hexagonal CuBaSb (P6<sub>3</sub>/mmc, hexagonal) | r2SCAN meta-GGA | G: 32 GPa | elastic modulus: 80 GPa
rhombohedral TaSeBr (R3m, rhombohedral) | vdW-DF-cx | average volume per atom: 23.0 Å3/atom
trigonal Rb<sub>3</sub>NaTe<sub>2</sub>O<sub>6</sub> (P-3, trigonal) | r²SCAN+rVV10 | electron effective mass m*: 1.38 mₑ
(101) α-TeO<sub>2</sub> surface | r²SCAN+rVV10 | ionization potential (IP): 6.38 eV
tetragonal W<sub>2</sub>LaSi<sub>2</sub>C (P4/mmm, tetragonal) | r2SCAN meta-GGA | crystallographic density D<sub>x</sub>: 9.72 g/cm^3 | ΔE vs. competing phases: -3 meV/atom | cohesive energy: 6.56 eV/atom | DOS at the Fermi level: 0.38 per eV per atom
hexagonal Be<sub>31</sub>La<sub>2</sub>Si<sub>2</sub> (P-6, hexagonal) | r2SCAN meta-GGA | average volume per atom: 10.3 Å3/atom
monoclinic Co<sub>8</sub>Y<sub>7</sub>O<sub>24</sub> (Cm, monoclinic) | r2SCAN meta-GGA | compression modulus: 182 GPa
monoclinic Al<sub>12</sub>O<sub>17</sub> (Cm, monoclinic) | r2SCAN meta-GGA | crystallographic density D<sub>x</sub>: 3.19 g/cm^3 | cohesive energy: 6.27 eV/atom
monoclinic Zr<sub>2</sub>Cr<sub>2</sub>SiO<sub>12</sub> (C2/c, monoclinic) | r2SCAN meta-GGA | crystallographic density D<sub>x</sub>: 2.88 g/cm^3 | ΔE vs. competing phases: 31 meV/atom | cohesive energy: 6.00 eV/atom
orthorhombic GaMn<sub>2</sub>O<sub>6</sub> (Pbcn, orthorhombic), neutral vacant oxygen site | r2SCAN meta-GGA | vacancy-induced change in total magnetic moment: 2 μ_B
MgZnAl4O8 (R-3m), gap: G0W0, wavelength: 193, thickness: 500 | an independent-particle absorption spectrum (r²SCAN, shifted to G0W0's gap) | calculated absorption onset offset E<sub>onset</sub> − E<sub>g</sub>: 0.01 eV | refractive index at a wavelength of 193 nm: 1.78 | birefringence at 193 nm: 0.002
monoclinic W<sub>3</sub>Ti<sub>2</sub>N<sub>5</sub> (Cm, monoclinic) | HSE06 hybrid DFT | calculated band gap E<sub>g</sub>: 0.00 eV
NdMo<sub>6</sub>As<sub>2</sub>Te<sub>6</sub> (R-3) | r2SCAN meta-GGA | crystallographic density D<sub>x</sub>: 7.55 g/cm^3 | ΔE vs. competing phases: 96 meV/atom | DOS at the Fermi level: 0.34 per eV per atom
(001) tetragonal ReTaC surface (P4/nmm, tetragonal) | r2SCAN meta-GGA | electron work function: 3.43 eV
(011) orthorhombic GeP<sub>2</sub>N<sub>4</sub> surface (Pna2<sub>1</sub>, orthorhombic) | r²SCAN+rVV10 | surface energy γ: 1.37 J/m2
IrInSn (F-43m) | r²SCAN+rVV10 | crystallographic density D<sub>x</sub>: 11.17 g/cm^3 | ΔE vs. competing phases: 43 meV/atom | cohesive energy: 4.81 eV/atom | DOS at the Fermi level: 0.49 per eV per atom
orthorhombic (NH<sub>4</sub>)<sub>2</sub>C<sub>2</sub>O<sub>4</sub>·H<sub>2</sub>O (Pba2, orthorhombic) | HSE06 hybrid DFT | calculated band gap E<sub>g</sub>: 4.96 eV
orthorhombic InScTe<sub>3</sub> (Pnma, orthorhombic) | r2SCAN meta-GGA | average volume per atom: 35.4 Å3/atom
monoclinic ScYLa<sub>2</sub>O<sub>6</sub> (P2<sub>1</sub>/c, monoclinic) | HSE06 hybrid DFT | calculated band gap E<sub>g</sub>: 5.83 eV
(0001) rhombohedral Cu<sub>2</sub>ZrScAs<sub>3</sub> surface (R3m, rhombohedral), sites: 1 | RPA, on RPBE's structures | E<sub>ads</sub>^RPA(OH): 1.13 eV
(010) orthorhombic Rh<sub>2</sub>TlO<sub>4</sub> surface (Pmmn, orthorhombic) | RPBE (remark: relaxed again to a volume 8% larger than its try's) | adsorption energy of OH calculated with the RPBE functional: 1.58 eV
triclinic Mn<sub>6</sub>HgO<sub>13</sub> (P-1, triclinic) | r²SCAN+U | calculated band gap E<sub>g</sub>: 0.00 eV
trigonal Cu<sub>4</sub>Y<sub>5</sub>Sb<sub>3</sub> (P-3m1, trigonal), compare: mixture | RPBE | volume V from the Hammer–Hansen–Nørskov functional (RPBE): 24.93 Å3/atom | E<sub>form</sub> (GGA-RPBE): -0.679 eV/atom
hexagonal Ir<sub>3</sub>CoLi<sub>5</sub> (P-62m, hexagonal) | r2SCAN meta-GGA | G: 29 GPa | elastic modulus: 81 GPa